According to r2SCAN+rVV10, amorphous La39Ti37Si24 oxide (remark: a learned potential made the glass) has a mean Born charge of La of 4.23 e, a mean Born charge of O of -2.29 e, a mean Born charge of Si of 3.40 e and a mean Born charge of Ti of 4.49 e.
According to r2SCAN+rVV10, amorphous Si26.6Na7.1Al3.8O62.5 (remark: a learned potential made the glass; the cells have voids) has a mean Born charge of Al of 2.54 e, a mean Born charge of Na of 1.09 e, a mean Born charge of O of -1.60 e and a mean Born charge of Si of 3.08 e.